DFT-r2SCAN run on TaNbCrMn [No. 216] finished: interband part of Im ε(ω) at a photon energy of 0.5 eV = 52, interband part of Im ε(ω) at a photon energy of 0.75 eV = 24, interband part of Im ε(ω) at a photon energy of 1 eV = 21, interband part of Im ε(ω) at a photon energy of 1.25 eV = 19, interband part of Im ε(ω) at a photon energy of 1.5 eV = 23, interband part of Im ε(ω) at a photon energy of 2 eV = 30
DFT-r2SCAN run on CaCu4Si2 [I4/mcm] finished: interband part of Im ε(ω) at a photon energy of 0.5 eV = 35, interband part of Im ε(ω) at a photon energy of 0.75 eV = 23, interband part of Im ε(ω) at a photon energy of 1 eV = 17, interband part of Im ε(ω) at a photon energy of 1.25 eV = 11, interband part of Im ε(ω) at a photon energy of 1.5 eV = 11, interband part of Im ε(ω) at a photon energy of 2 eV = 11
DFT-r2SCAN run on Y2Pd3PtAl2 [No. 156] finished: interband part of Im ε(ω) at a photon energy of 0.5 eV = 104, interband part of Im ε(ω) at a photon energy of 0.75 eV = 45, interband part of Im ε(ω) at a photon energy of 1 eV = 24, interband part of Im ε(ω) at a photon energy of 1.25 eV = 16, interband part of Im ε(ω) at a photon energy of 1.5 eV = 14, interband part of Im ε(ω) at a photon energy of 2 eV = 7.9
DFT-r2SCAN run on Mn2CoIr [No. 119] finished: interband part of Im ε(ω) at a photon energy of 3 eV = 22, interband part of Im ε(ω) at a photon energy of 5 eV = 7.8
DFT-r2SCAN run on La3MgC4 [No. 12] finished: interband part of Im ε(ω) at a photon energy of 3 eV = 5.9, interband part of Im ε(ω) at a photon energy of 5 eV = 6.0
DFT-r2SCAN run on Pr2Co2Al [No. 15] finished: interband part of Im ε(ω) at a photon energy of 3 eV = 13, interband part of Im ε(ω) at a photon energy of 5 eV = 6.5
DFT-r2SCAN run on LaMg2Si2 [No. 139] finished: interband part of Im ε(ω) at a photon energy of 0.5 eV = 25, interband part of Im ε(ω) at a photon energy of 0.75 eV = 25, interband part of Im ε(ω) at a photon energy of 1 eV = 18, interband part of Im ε(ω) at a photon energy of 1.25 eV = 12, interband part of Im ε(ω) at a photon energy of 1.5 eV = 13, interband part of Im ε(ω) at a photon energy of 2 eV = 17
DFT-r2SCAN run on Ca2Cu2Ag [No. 127] finished: interband part of Im ε(ω) at a photon energy of 0.5 eV = 34, interband part of Im ε(ω) at a photon energy of 0.75 eV = 49, interband part of Im ε(ω) at a photon energy of 1 eV = 43, interband part of Im ε(ω) at a photon energy of 1.25 eV = 29, interband part of Im ε(ω) at a photon energy of 1.5 eV = 18, interband part of Im ε(ω) at a photon energy of 2 eV = 7.0
DFT-r2SCAN run on Y4Ni2In5 [No. 10] finished: interband part of Im ε(ω) at a photon energy of 0.5 eV = 80, interband part of Im ε(ω) at a photon energy of 0.75 eV = 44, interband part of Im ε(ω) at a photon energy of 1 eV = 34, interband part of Im ε(ω) at a photon energy of 1.25 eV = 27, interband part of Im ε(ω) at a photon energy of 1.5 eV = 21, interband part of Im ε(ω) at a photon energy of 2 eV = 15
DFT-r2SCAN run on Heusler AgAuZn2 finished: interband part of Im ε(ω) at a photon energy of 0.5 eV = 66, interband part of Im ε(ω) at a photon energy of 0.75 eV = 16, interband part of Im ε(ω) at a photon energy of 1 eV = 5.9, interband part of Im ε(ω) at a photon energy of 1.25 eV = 3.0, interband part of Im ε(ω) at a photon energy of 1.5 eV = 1.7, interband part of Im ε(ω) at a photon energy of 2 eV = 0.86
DFT-r2SCAN run on In3Ga4Sn4 [Amm2] finished: interband part of Im ε(ω) at a photon energy of 3 eV = 6.7, interband part of Im ε(ω) at a photon energy of 5 eV = 1.6
DFT-r2SCAN run on Hf2NbRu3 [P4/mmm] finished: interband part of Im ε(ω) at a photon energy of 3 eV = 21, interband part of Im ε(ω) at a photon energy of 5 eV = 16
DFT-r2SCAN run on SrRhAuGa2 [No. 129] finished: interband part of Im ε(ω) at a photon energy of 0.5 eV = 53, interband part of Im ε(ω) at a photon energy of 0.75 eV = 34, interband part of Im ε(ω) at a photon energy of 1 eV = 32, interband part of Im ε(ω) at a photon energy of 1.25 eV = 30, interband part of Im ε(ω) at a photon energy of 1.5 eV = 24, interband part of Im ε(ω) at a photon energy of 2 eV = 21
DFT-r2SCAN run on CaIrSn3 [No. 107] finished: interband part of Im ε(ω) at a photon energy of 3 eV = 13, interband part of Im ε(ω) at a photon energy of 5 eV = 8.5
DFT-r2SCAN run on K3Ag2MgF9 [No. 123] finished: interband part of Im ε(ω) at a photon energy of 3 eV = 0.02, interband part of Im ε(ω) at a photon energy of 5 eV = 0.09
DFT-r2SCAN run on Ce2AmO6 [No. 164] finished: interband part of Im ε(ω) at a photon energy of 0.5 eV = 0.32, interband part of Im ε(ω) at a photon energy of 0.75 eV = 0.03, interband part of Im ε(ω) at a photon energy of 1 eV = 0.77, interband part of Im ε(ω) at a photon energy of 1.25 eV = 3.0, interband part of Im ε(ω) at a photon energy of 1.5 eV = 4.0, interband part of Im ε(ω) at a photon energy of 2 eV = 2.0
DFT-r2SCAN run on Ti2Ni2Sn [No. 127] finished: interband part of Im ε(ω) at a photon energy of 3 eV = 18, interband part of Im ε(ω) at a photon energy of 5 eV = 9.9
DFT-r2SCAN run on Rh2FeSi [No. 139] finished: interband part of Im ε(ω) at a photon energy of 0.5 eV = 17, interband part of Im ε(ω) at a photon energy of 0.75 eV = 17, interband part of Im ε(ω) at a photon energy of 1 eV = 13, interband part of Im ε(ω) at a photon energy of 1.25 eV = 16, interband part of Im ε(ω) at a photon energy of 1.5 eV = 18, interband part of Im ε(ω) at a photon energy of 2 eV = 19
DFT-r2SCAN run on Pd8AgSn2 [No. 71] finished: interband part of Im ε(ω) at a photon energy of 0.5 eV = 96, interband part of Im ε(ω) at a photon energy of 0.75 eV = 45, interband part of Im ε(ω) at a photon energy of 1 eV = 30, interband part of Im ε(ω) at a photon energy of 1.25 eV = 27, interband part of Im ε(ω) at a photon energy of 1.5 eV = 25, interband part of Im ε(ω) at a photon energy of 2 eV = 17
DFT-r2SCAN run on NiAl6Si2 [No. 189] finished: interband part of Im ε(ω) at a photon energy of 3 eV = 28, interband part of Im ε(ω) at a photon energy of 5 eV = 5.5
DFT-r2SCAN run on HfTi4Zn [P4/mmm] finished: interband part of Im ε(ω) at a photon energy of 0.5 eV = 69, interband part of Im ε(ω) at a photon energy of 0.75 eV = 36, interband part of Im ε(ω) at a photon energy of 1 eV = 36, interband part of Im ε(ω) at a photon energy of 1.25 eV = 35, interband part of Im ε(ω) at a photon energy of 1.5 eV = 29, interband part of Im ε(ω) at a photon energy of 2 eV = 19
DFT-r2SCAN run on Cr2NiIr2 [C2/m] finished: interband part of Im ε(ω) at a photon energy of 3 eV = 22, interband part of Im ε(ω) at a photon energy of 5 eV = 8.1
DFT-r2SCAN run on Y4Ir3 [No. 166] finished: interband part of Im ε(ω) at a photon energy of 3 eV = 8.9, interband part of Im ε(ω) at a photon energy of 5 eV = 9.8
DFT-r2SCAN run on LaZn10Al2 [No. 69] finished: interband part of Im ε(ω) at a photon energy of 0.5 eV = 60, interband part of Im ε(ω) at a photon energy of 0.75 eV = 52, interband part of Im ε(ω) at a photon energy of 1 eV = 50, interband part of Im ε(ω) at a photon energy of 1.25 eV = 59, interband part of Im ε(ω) at a photon energy of 1.5 eV = 59, interband part of Im ε(ω) at a photon energy of 2 eV = 44
DFT-r2SCAN run on Ta5Mo2 [No. 2] finished: interband part of Im ε(ω) at a photon energy of 0.5 eV = 92, interband part of Im ε(ω) at a photon energy of 0.75 eV = 40, interband part of Im ε(ω) at a photon energy of 1 eV = 25, interband part of Im ε(ω) at a photon energy of 1.25 eV = 18, interband part of Im ε(ω) at a photon energy of 1.5 eV = 17, interband part of Im ε(ω) at a photon energy of 2 eV = 20
DFT-r2SCAN run on LaNi2SbAs [P4/nmm] finished: interband part of Im ε(ω) at a photon energy of 3 eV = 9.7, interband part of Im ε(ω) at a photon energy of 5 eV = 8.1
DFT-r2SCAN run on EuLuPd2 [No. 123] finished: interband part of Im ε(ω) at a photon energy of 3 eV = 6.0, interband part of Im ε(ω) at a photon energy of 5 eV = 5.7
DFT-r2SCAN run on CaNi [No. 63] finished: interband part of Im ε(ω) at a photon energy of 0.5 eV = 28, interband part of Im ε(ω) at a photon energy of 0.75 eV = 22, interband part of Im ε(ω) at a photon energy of 1 eV = 20, interband part of Im ε(ω) at a photon energy of 1.25 eV = 20, interband part of Im ε(ω) at a photon energy of 1.5 eV = 17, interband part of Im ε(ω) at a photon energy of 2 eV = 15
DFT-r2SCAN run on BaPd2Ge2 [Cmcm] finished: interband part of Im ε(ω) at a photon energy of 3 eV = 9.1, interband part of Im ε(ω) at a photon energy of 5 eV = 5.2
DFT-r2SCAN run on La3Pd4Zn2 [C2/m] finished: interband part of Im ε(ω) at a photon energy of 3 eV = 13, interband part of Im ε(ω) at a photon energy of 5 eV = 6.0
DFT-r2SCAN run on Er4NiGa12 [No. 229] finished: interband part of Im ε(ω) at a photon energy of 0.5 eV = 132, interband part of Im ε(ω) at a photon energy of 0.75 eV = 72, interband part of Im ε(ω) at a photon energy of 1 eV = 60, interband part of Im ε(ω) at a photon energy of 1.25 eV = 52, interband part of Im ε(ω) at a photon energy of 1.5 eV = 38, interband part of Im ε(ω) at a photon energy of 2 eV = 33
DFT-r2SCAN run on TaGa2 [No. 141] finished: interband part of Im ε(ω) at a photon energy of 0.5 eV = 26, interband part of Im ε(ω) at a photon energy of 0.75 eV = 22, interband part of Im ε(ω) at a photon energy of 1 eV = 30, interband part of Im ε(ω) at a photon energy of 1.25 eV = 36, interband part of Im ε(ω) at a photon energy of 1.5 eV = 36, interband part of Im ε(ω) at a photon energy of 2 eV = 27